r2SCAN meta-GGA gives a (110) film of TiCo2Si (about 8 Å thick) (remark: doubtful) a largest atomic spin magnetic moment of 1.011 μB.

r2SCAN+SOC gives Y substituting for Ca in Ca2MgCu4Si3 [C222] (1 in 6) a density of states N(E) averaged over approximately E$_{F}$ ± 0.4 eV of 0.395 states/eV per atom.

optB88-vdW predicts that a (1 0 0)-oriented surface of TaNi$_{5}$ [#12] (7.6 Å slab) (remark: doubtful: it includes the strain energy of another functional's geometry) has a γ$_{surf}$ of 2.77 J/m2.

PET-MAD-S 1.6 (machine-learned potential) gives a (1 0 0)-oriented surface of Nb$_{2}$S [#129] (8.3 Å slab) a γ$_{surf}$ of 2.05 J/m2.

r2SCAN+rVV10 gives L12 ScAl3 [Pm-3m] a density of states N(E) averaged over approximately E$_{F}$ ± 0.4 eV of 0.306 states/eV per atom.

r2SCAN meta-GGA predicts that aluminum-site germanium in Al$_{4}$P$_{3}$As [#121] (1 out of 16) has a lattice parameter a of 5.538 angstrom, a unit cell dimension c of 11.00 angstrom, a doped-site bond distance d$_{avg}$, averaged over the 4 nearest neighbours of 2.437 angstrom and a change in cell volume per atom of 0.168 %.

DFT (PBEsol) predicts that Mg substituting for Ta in TaSi2 [P3112] (1 in 9) has a density of states N(E) averaged over approximately E$_{F}$ ± 0.4 eV of 0.282 states/eV per atom.

DFT (PBEsol) predicts that K$_{2}$CaBr$_{4}$ [#12] has a computed E$_{g}$ (direct) of 4.199 eV.

DFT (PBEsol) gives Zn$_{2}$SnSiO$_{6}$ [#5] a computed widest band gap in the vicinity of the Fermi level of 1.914 eV and a computed electronic gap between occupied and empty levels of 1.914 eV.

DFT (PBEsol) gives a (0 1 0)-oriented surface of Ag$_{3}$InSn$_{2}$ [#63] (4.3 Å slab) a density of states N(E) averaged over approximately E$_{F}$ ± 0.2 eV of 0.486 states/eV per atom.

vdW-DF-cx predicts that a neutral Sb interstitial in InSb2Se3 [P-3m1] (48-atom cell, from the pure elements) (remark: doubtful: it includes the strain energy of another functional's geometry) has a formation energy E$_{f}$ of 1.73 eV.

PBEsol+DMFT predicts that the (010) surface of FeTi2Si2 [C2/m] (5.6 Å film) has a largest screened d-shell local moment in the paramagnetic phase of 1.779 μB and a maximum instantaneous local moment of a d shell of 2.240 μB.

BEEF-vdW gives ruthenium-site nickel (next to 7 Al, 6 Ru and 1 Ta) in TaRu$_{6}$Al$_{5}$ [#12] (1 out of 18) a density of states N(E) averaged over approximately E$_{F}$ ± 0.4 eV of 0.591 states/eV per atom.

vdW-DF-C09 predicts that a (1 1 0)-oriented surface of ZrNbRu$_{2}$ [#225] (6.7 Å slab) (remark: doubtful) has a density of states N(E) averaged over approximately E$_{F}$ ± 0.2 eV of 0.783 states/eV per atom.

r2SCAN meta-GGA predicts that a (11-20)-oriented surface of MgPtO$_{3}$ [#161] (5.2 Å slab) has a ⟨d$_{NN}$⟩ of 1.944 angstrom, a film thickness t from the outermost nuclear positions of 4.350 angstrom and a minimum distance between any two atoms of 1.829 angstrom.

HSE06 hybrid DFT gives LaYSbBi [#160] a compression modulus of 57 GPa.

r2SCAN meta-GGA predicts that oxygen-site nitrogen (site 4 of 4) in BaSr$_{2}$Ti$_{3}$O$_{9}$ [#123] (11.1% N-doped) (remark: doubtful) has a largest atomic spin magnetic moment of 0.617 μB.

r2SCAN meta-GGA predicts that a (0 0 1)-oriented surface of In$_{3}$Ga$_{2}$Te$_{5}$ [#139] (15.0 Å slab) has a work function of 4.61 eV.

DFT (PBEsol) predicts that a (1 1 0)-oriented surface of ZrRhAs [#216] (4.3 Å slab) has a γ$_{surf}$ of 1.81 J/m2.

DFT (PBEsol) predicts that PdGeS2Se [C2/m] has a computed widest band gap in the vicinity of the Fermi level of 0.935 eV and a computed electronic gap between occupied and empty levels of 0.935 eV.

DFT (PBEsol) predicts that silicon-site germanium (site 1 of 3) in La$_{2}$Pt$_{3}$AgSi$_{4}$ [#115] (25% Ge-doped) has a density of states N(E) averaged over approximately E$_{F}$ ± 0.4 eV of 0.450 states/eV per atom.

HSE06 hybrid DFT predicts that Co$_{2}$AuCuSn$_{4}$ [#164] (remark: doubtful: it includes the strain energy of another functional's geometry) has a formation energy per atom of 0.09 eV per atom.

r2SCAN meta-GGA gives a (1 1 0)-oriented surface of V$_{4}$W$_{3}$Cr [#123] (10.7 Å slab) a γ$_{surf}$ of 3.08 J/m2.

DFT (PBEsol) predicts that a (1 0 0)-oriented surface of VMo$_{5}$ [#65] (6.6 Å slab) has a γ$_{surf}$ of 3.25 J/m2.

DFT (PBEsol) predicts that Mo$_{5}$WSi$_{2}$ [#115] has a formation energy per atom of -0.33 eV per atom.

r2SCAN+rVV10 predicts that a neutral krypton interstitial defect in Au$_{3}$Ag$_{12}$In [#123] (32 atoms/cell) has a density of states N(E) averaged over approximately E$_{F}$ ± 0.4 eV of 0.249 states/eV per atom.

DFT (PBEsol) gives cadmium-site rhodium in tetragonal Cu$_{2}$CdGeSe$_{4}$ (1 out of 5) (remark: doubtful: the moment doesn't fit the electron count, so bands are partly filled on this k-mesh) a total magnetic moment per cell of 0.628 μB and a largest atomic spin magnetic moment of 0.196 μB.

PET-OMAD-S (machine-learned potential) gives LaAu$_{3}$As$_{2}$ [#2] (remark: without LO-TO splitting) a top zone-centre optical mode of 202 cm-1.

DFT (PBEsol) gives a (11-20) film of PtNiO2 (about 7 Å thick (on the ordered crystal's own axes), with Co for the outermost Ni) a work function of 4.67 eV.

r2SCAN+rVV10 predicts that the (100) surface of RuAsSe [P21] (11.2 Å film) has an ionization potential (IP) of 5.27 eV.

PBEsol+DMFT predicts that ZrNi12 [C2/m] has a largest screened d-shell local moment in the paramagnetic phase of 0.295 μB and a maximum instantaneous local moment of a d shell of 1.033 μB.

r2SCAN+D3(BJ) predicts that a neutral tin vacancy defect in Cs$_{2}$SnHgBr$_{6}$ [#225] (40 atoms/cell) (remark: doubtful: the moment doesn't fit the electron count, so bands are partly filled on this k-mesh) has a total magnetic moment per cell of 1 μB and a largest atomic spin magnetic moment of 0.073 μB.